Computed values

Formula, Space group, Functional, Formation energy [eV per atom]
Zn6S3Se2Te, P-4m2, DFT-PBEsol, -0.67
NbHfP, No. 189, BEEF-vdW, -0.91
AlScSi2O7, No. 5, r2SCAN+rVV10, -3.33
Al3NiPtRh, No. 156, DFT-r2SCAN, -0.92